{"compound": "regular Si-O bond in the near-interface region of SiO2 on the (001) surface of Si0.75Ge0.25 strained to Si", "system": "0.8 Å into the amorphous SiO2 from interface 1, total charge 0, reaction: among the atoms of Si-O + HCl, a step that breaks Cl-H and forms Si-Cl and O-H", "method": "r2SCAN + transition-state theory with a kT/h prefactor", "remark": "one path at one site in one model; a more direct path may be much lower; not checked against measurements", "order of magnitude, log10(k/s⁻¹), of the forward rate with zero-point vibrational energy correction at 125 °C": -5.0, "order of magnitude, log10(k/s⁻¹), of the forward rate with zero-point vibrational energy correction at 400 °C": 2.6}
{"compound": "near-interface N dangling bond back-bonded to two Ga and one Al for SiO2 on polar Al0.25Ga0.75N faces", "system": "0.8 Å into the Al0.25Ga0.75N from interface 2, the N face, (000-1), of Al0.25Ga0.75N against SiO2, total charge 0, reaction: N-H → bare N + H on a nearby anion", "method": "r2SCAN + transition-state theory with a kT/h prefactor", "remark": "one path at one site in one model; not checked against measurements", "order of magnitude, log10(k/s⁻¹), of the forward rate with zero-point vibrational energy correction at 125 °C": -2.7, "order of magnitude, log10(k/s⁻¹), of the forward rate with zero-point vibrational energy correction at 400 °C": 3.9}
{"compound": "near-interface Si dangling bond with two Si neighbours and one O neighbour in La:HfO2/SiO2/Si(001)", "system": "0.5 Å into the Si from interface 1, the upper (001) face of Si against SiO2, total charge 0, reaction: Si-H → bare Si + H in a nearby bond", "method": "HISS + transition-state theory with a kT/h prefactor", "remark": "one path at one site in one model; the same calculation in HSE06 missed its lab check", "order of magnitude, log10(k/s⁻¹), of the forward rate with zero-point vibrational energy correction at 125 °C": -26.8, "order of magnitude, log10(k/s⁻¹), of the forward rate with zero-point vibrational energy correction at 400 °C": -10.3, "log10 of the ZPE-corrected reverse rate constant in s⁻¹ at 125 °C": 4.7, "log10 of the ZPE-corrected reverse rate constant in s⁻¹ at 400 °C": 8.3}
{"compound": "Si₂Ge-back-bonded Ge dangling bond near the interface of SiO2 with strain-free Si0.25Ge0.75(001)", "system": "0.9 Å into the Si0.25Ge0.75 from interface 1, total charge 0, reaction: Ge• + H2O → Ge-OH + H", "method": "HSE06 + transition-state theory with a kT/h prefactor", "remark": "one path at one site in one model; the released atom ends up bonded, not free; not checked against measurements", "order of magnitude, log10(k/s⁻¹), of the forward rate with zero-point vibrational energy correction at 125 °C": 1.8, "order of magnitude, log10(k/s⁻¹), of the forward rate with zero-point vibrational energy correction at 400 °C": 6.6}
{"compound": "regular As-As bond near the Al2O3/As-terminated GaAs(001) interface", "system": "1.0 Å into the GaAs from interface 1, the upper As-terminated (001) face of GaAs against Al2O3, total charge +1, reaction: among the atoms of As-H-As, a step that breaks As-As and As-H and forms As-As and As-H", "method": "HSE06 + transition-state theory with a kT/h prefactor", "remark": "one path at one site in one model; a more direct path may be much lower; not checked against measurements", "order of magnitude, log10(k/s⁻¹), of the forward rate with zero-point vibrational energy correction at 125 °C": 1.4, "order of magnitude, log10(k/s⁻¹), of the forward rate with zero-point vibrational energy correction at 400 °C": 6.3, "log10 of the ZPE-corrected reverse rate constant in s⁻¹ at 125 °C": -2.7, "log10 of the ZPE-corrected reverse rate constant in s⁻¹ at 400 °C": 3.9}
{"compound": "an N dangling bond (backed by three Al) near the interface of Al2O3 on Al0.25Ga0.75N(0001)", "system": "1.1 Å into the Al0.25Ga0.75N from interface 2, the N face, (000-1), of Al0.25Ga0.75N against Al2O3, total charge 0, reaction: N-H → bare N + H on a nearby anion", "method": "HSE06 + transition-state theory with a kT/h prefactor", "remark": "one path at one site in one model; not checked against measurements", "order of magnitude, log10(k/s⁻¹), of the forward rate with zero-point vibrational energy correction at 125 °C": -5.4, "order of magnitude, log10(k/s⁻¹), of the forward rate with zero-point vibrational energy correction at 400 °C": 2.3, "log10 of the ZPE-corrected reverse rate constant in s⁻¹ at 125 °C": 9.8, "log10 of the ZPE-corrected reverse rate constant in s⁻¹ at 400 °C": 11.3}
{"compound": "SiO2 on Si(001)", "system": "Si dangling bond (backed by three Si, a centre of the Pb family) near the interface, 0.9 Å into the Si from interface 1, total charge 0, reaction: Si-H + H2O → Si-OH + H2", "method": "RPBE + transition-state theory with a kT/h prefactor", "remark": "one path at one site in one model; the reactants have a lower arrangement; not checked against measurements", "order of magnitude, log10(k/s⁻¹), of the forward rate with zero-point vibrational energy correction at 125 °C": 0.4, "order of magnitude, log10(k/s⁻¹), of the forward rate with zero-point vibrational energy correction at 400 °C": 5.7}
{"compound": "near-interface Ga dangling bond with three N back-bonds at SiO2 on both polar faces of GaN", "system": "0.7 Å into the GaN from interface 1, the Ga face, (0001), of GaN against SiO2, total charge 0, reaction: Ga-Cl + H2O → Ga-OH + HCl", "method": "r2SCAN+rVV10 + transition-state theory with a kT/h prefactor", "remark": "one path at one site in one model; not checked against measurements", "order of magnitude, log10(k/s⁻¹), of the forward rate with zero-point vibrational energy correction at 125 °C": -11.6, "order of magnitude, log10(k/s⁻¹), of the forward rate with zero-point vibrational energy correction at 400 °C": -1.4, "log10 of the ZPE-corrected reverse rate constant in s⁻¹ at 125 °C": 7.9, "log10 of the ZPE-corrected reverse rate constant in s⁻¹ at 400 °C": 10.2}
{"compound": "SiO2 on Si0.5Ge0.5(001) pseudomorphic to Si", "system": "Si dangling bond (backed by two Si and one Ge, a centre of the Pb family) near the interface, 0.9 Å into the Si0.5Ge0.5 from interface 1, total charge 0, reaction: Si-H → H in one of that atom's back bonds", "method": "HISS + transition-state theory with a kT/h prefactor", "remark": "one path at one site in one model; the same calculation in HSE06 missed its lab check", "order of magnitude, log10(k/s⁻¹), of the forward rate with zero-point vibrational energy correction at 125 °C": -11.7, "order of magnitude, log10(k/s⁻¹), of the forward rate with zero-point vibrational energy correction at 400 °C": -1.4}
{"compound": "Si dangling bond with three Si back-bonds in the near-interface region of Si(001) covered by Al2O3", "system": "0.5 Å into the Si from interface 2, the lower (001) face of Si against Al2O3, total charge 0, reaction: Si-H → H in one of that atom's back bonds", "method": "HSE06 + transition-state theory with a kT/h prefactor", "remark": "one path at one site in one model; this method missed its lab check", "order of magnitude, log10(k/s⁻¹), of the forward rate with zero-point vibrational energy correction at 125 °C": -7.9, "order of magnitude, log10(k/s⁻¹), of the forward rate with zero-point vibrational energy correction at 400 °C": 0.8, "log10 of the ZPE-corrected reverse rate constant in s⁻¹ at 125 °C": 9.7, "log10 of the ZPE-corrected reverse rate constant in s⁻¹ at 400 °C": 11.2}
{"compound": "oxygen vacancy near the a-ZrO2/a-Al2O3 interface", "system": "5.4 Å into the amorphous ZrO2 from interface 1, total charge +2, reaction: H in the O vacancy + H on a nearby anion → the vacancy + H2", "method": "r2SCAN + transition-state theory with a kT/h prefactor", "remark": "one path at one site in one model; not checked against measurements", "order of magnitude, log10(k/s⁻¹), of the forward rate with zero-point vibrational energy correction at 125 °C": 9.7, "order of magnitude, log10(k/s⁻¹), of the forward rate with zero-point vibrational energy correction at 400 °C": 11.3, "log10 of the ZPE-corrected reverse rate constant in s⁻¹ at 125 °C": 7.2, "log10 of the ZPE-corrected reverse rate constant in s⁻¹ at 400 °C": 9.8}
{"compound": "a Ga dangling bond (backed by two As and one O) near the interface of Al2O3 on cation-terminated In0.5Ga0.5As(001)", "system": "0.5 Å into the In0.5Ga0.5As from interface 1, the upper cation-terminated (001) face of In0.5Ga0.5As against Al2O3, total charge 0, reaction: Ga-H + H2O → Ga-OH + H2", "method": "HISS + transition-state theory with a kT/h prefactor", "remark": "one path at one site in one model; not checked against measurements", "order of magnitude, log10(k/s⁻¹), of the forward rate with zero-point vibrational energy correction at 125 °C": -1.3, "order of magnitude, log10(k/s⁻¹), of the forward rate with zero-point vibrational energy correction at 400 °C": 4.8}